Simulation summary

At the r2SCAN+rVV10 level, tetragonal Ac₅SbSe₄ (I4/mmm) shows a total magnetic moment per atom of 0.00 μB per atom.